DFT results

ordered Cs$_{0.5}$Rb$_{0.5}$TlTe (P-3m1, trigonal) by r2SCAN+rVV10 → formation energy -0.80 eV/atom
CuMg2Nb2O8 (C2/c) by r2SCAN+U → site moments (Cu) 0.75 μB
BaAlF$_{5}$ (P2$_{1}$2$_{1}$2$_{1}$, orthorhombic) by r²SCAN → bulk over shear modulus 1.65, longitudinal sound speed 4.28 km/s, transverse sound speed 2.48 km/s, mean sound speed 2.75 km/s, Debye temperature 345 K, minimum lattice thermal conductivity 0.91 W/(m K)
KBN2H6 (P21) by r2SCAN+rVV10 → bulk over shear modulus 1.79, longitudinal sound speed 4.55 km/s, transverse sound speed 2.58 km/s, mean sound speed 2.87 km/s, Debye temperature 408 K, minimum lattice thermal conductivity 1.2 W/(m K)
CsAmNb2O7 (Pmc21) by r²SCAN → site moments (Am) 5.41 μB
VH$_{2}$Cl$_{6}$ (C2, monoclinic) by r2SCAN+U+rVV10 → magnetisation 0.055 T
Ca2(O2)Br3 (C2/m) by r2SCAN+rVV10 → net magnetic moment 0.00 μB/atom
AgZnNiF6 (C2/c) by r2SCAN+U → electrons per atom (filled shells, Ag 4d) 9.3, band centre from the valence band top (filled shells, Ag 4d) -2.23 eV, electrons per atom (filled shells, Zn 3d) 9.9, band centre from the valence band top (filled shells, Zn 3d) -3.68 eV, electrons per atom (filled shells, Ni 3d) 8.1, band centre from the valence band top (filled shells, Ni 3d) -2.04 eV
NiRhTeO$_{6}$ (P4$_{2}$nm, tetragonal) by r2SCAN+U shifted to the HSE06 gap → calculated onset above band gap 0.07 eV, onset of direct absorption at 10 per μm 1.59 eV, direct absorption at 589 nm 11 per μm, efficiency of an ideal solar cell 0.5 μm thick by direct absorption 29.0 %
YSc$_{2}$Au (Immm, orthorhombic) by r²SCAN → absorption of a small sphere in water (400 to 700 nm) 26 μm²/μm³, absorption of a small sphere in water (700 to 1350 nm) 7.0 μm²/μm³
LiLa$_{3}$B$_{2}$O$_{8}$ (P-3m1, trigonal) by r²SCAN → nearest neighbours (B–O) 1.45 Å, nearest neighbours (Li–O) 2.07 Å, nearest neighbours (La–O) 2.25 Å
YSc$_{3}$Fe$_{8}$ (R3m, rhombohedral) by r²SCAN → net magnetic moment 1.16 μB/atom
Ca$_{3}$Ni$_{4}$In$_{7}$ (C2/m, monoclinic) by r²SCAN → mean Bader basin volume (Ca) 14.3 Å³, mean Bader basin volume (Ni) 19.4 Å³, mean Bader basin volume (In) 24.3 Å³
beta-CaB$_{4}$O$_{7}$ by r²SCAN → electrons per atom (filled shells, B 2p) 1.1, band centre from the valence band top (filled shells, B 2p) -5.91 eV, electrons per atom (filled shells, O 2p) 4.9, band centre from the valence band top (filled shells, O 2p) -3.45 eV
VSe4 (C2/c) by r2SCAN+rVV10 → hole mass (at 9° from c) 1.8 m_e, hole mass (at 9° from the normal to the bc plane) 2.4 m_e, hole mass (along b) 13 m_e
Cs$_{3}$LiFeO$_{4}$ (Cc, monoclinic) by r2SCAN+U → electron density of states mass 8.5 m_e, effective density of conduction states at 300 K 6.2e+20 per cm³, distance to the next conduction band of its spin 1.06 eV, hole mass 8.3 m_e, hole density of states mass 9.2 m_e, effective density of valence states at 300 K 7e+20 per cm³